HSE06 gives AlN in Fm-3m a computed energy band gap of 6.14 eV. As measured, AlN (P63mc) has a band gap of 6.1 eV (direct).

DD-r²SCANH gives MgZnTe2 in P-4m2, #115 (-2.4% strain applied along the [001] axis) a computed energy band gap of 2.75 eV.

LDA gives YScZn2 in P4/mmm a computed energy band gap of 0.00 eV.

HSE06 gives rutile tin dioxide (shear strain of +2.4% between the [001] and [110] directions) a computed energy band gap of 2.92 eV. Measurements on unstrained SnO2 (P42/mnm) find a band gap of 3.62 eV (300 K).

HSE06 gives HfZrCu in P4/nmm, #129 a computed energy band gap of 0.00 eV.

rev-vdW-DF2 gives K4SiGeAs4 in I222, #23 a computed energy band gap of 0.72 eV.

LDA (VWN) predicts that TiTa2W3 in P2/m, #10 has a computed energy band gap of 0.00 eV.

DSH gives Sr2CdO3 in Imm2, #44 (biaxial ε_∥ = +2.4%, (001) plane) a computed energy band gap of 3.72 eV.

evGW@r²SCAN gives Tl3VO4 in Imm2 (+1.5% uniaxial strain along [100]) (remark: doubtful: the step to a band edge, which was taken from another method's bands, may not hold here) a computed energy band gap of 3.89 eV.

r²SCAN predicts that AuBiOTe in Cmme, #67 (at a pressure of 3 GPa) has a computed energy band gap of 0.32 eV.

HSE06 gives ScAl3N4 in Amm2 a computed energy band gap of 4.13 eV.

HSE06 gives Ce2N2Te in P-3m1, #164 a computed energy band gap of 0.96 eV.

PBEsol+SOC predicts that PdNO2F6 in Cmmm, #65 (at a pressure of 1.5 GPa) has a computed energy band gap of 0.00 eV.

DD-RSH-CAM+SOC predicts that CsTlCu2Br3Cl in P1, #1 (biaxial ε_∥ = +1.2%, (001) plane) has a computed energy band gap of 5.11 eV.

HSE06 gives PbCd3Se2Te2 in Cm, #8 a computed energy band gap of 0.00 eV.

GW (G0W0 from r²SCAN) gives Ba2AgO2I in R-3m, #166 a computed energy band gap of 3.77 eV.

HSE06+D3 predicts that CaClI in C2/m, #12 (+3% uniaxial deformation along [001], cell otherwise fixed) has a computed energy band gap of 5.36 eV.

PBEsol gives MgCuO2 in Cmme (+3% uniaxial strain along [010], other dimensions held) a computed energy band gap of 0.00 eV.

LDA gives MgMoN2 in P63/mmc, #194 (+1.6% uniaxial deformation along [11-20], cell otherwise fixed) a computed energy band gap of 0.62 eV.

HSE06 gives HgZnSeTe in P3m1, #156 a computed energy band gap of 0.20 eV.

evGW0@PBEsol gives Al4Se4BrClI2 in P1 (on the lattice of Al4Te4BrClI2) a computed energy band gap of 3.86 eV.

r²SCAN predicts that YCuSSe in Cmm2, #35 has a computed energy band gap of 1.19 eV.

DD-r²SCANH gives Ca4SeS2Te in Pmmm, #47 a computed energy band gap of 3.39 eV.

LDA gives LaPbO2Br in I4mm, #107 (biaxial ε_∥ = -1%, (001) plane) a computed energy band gap of 2.82 eV.